Simulation summary

[GGA-PBEsol] strontium sulfite (SrSO3) (P2_1/m), neutral interstitial Li atom, supercell size: 30 atoms: maximum host-atom displacement = 0.254 Å
[rev-vdW-DF2] NbWSTe3 (P3m1), neutral Te self-interstitial, supercell size: 24 atoms (remark: doubtful: the cells may differ in a second way, such as a distortion that only some of them made, so their differences needn't come from the stated change): maximum host-atom displacement = 1.240 Å
[GGA-PBEsol] Si6Ge3CSn2 (P1), neutral C antisite on the Ge site (next to 1 C), supercell size: 36 atoms: maximum host-atom displacement = 0.439 Å
[GGA-PBE] B-type Sc2O3 (C2/m), neutral O interstitial, 30-atom cell: maximum host-atom displacement = 0.702 Å
[GGA-PBE] YSc2InN4 (Pmm2), neutral N self-interstitial, supercell size: 32 atoms: maximum host-atom displacement = 0.655 Å
[GGA-PBE] LiAgTaNbO6 (C2), neutral Nb interstitial, 30-atom cell: maximum host-atom displacement = 0.546 Å
[GGA-PBEsol] CoAgSi4 (R-3m), neutral Ag interstitial, 24-atom cell: maximum host-atom displacement = 1.224 Å
[DFT-LDA] zinc blende ZnS, neutral interstitial H atom, supercell size: 32 atoms: maximum host-atom displacement = 0.579 Å
[GGA-PBE] Al2Cu (P-3m1), neutral Cu self-interstitial, supercell size: 27 atoms: maximum host-atom displacement = 0.308 Å
[GGA-PBE] ordered Ge1.5Si1.5N4 (R-3m), neutral interstitial Li atom, supercell size: 28 atoms: maximum host-atom displacement = 0.262 Å
[GGA-PBEsol] ThCr2Si2 (I4/mmm), neutral Th self-interstitial, supercell size: 25 atoms: maximum host-atom displacement = 0.878 Å
[GGA-PBEsol] PtCuAl4 (P4/mmm), neutral Pt self-interstitial, supercell size: 24 atoms: maximum host-atom displacement = 2.810 Å